Simulation summary

Pt2SnSb in No. 59, (001) facet by r2SCAN meta-GGA => ΔE_C* (functional used in this run) 4.35 eV, ΔE_ads(CH3) with the XC functional of this run 0.81 eV, ΔE_C* − ΔE_CH3* using the same functional as the try 3.54 eV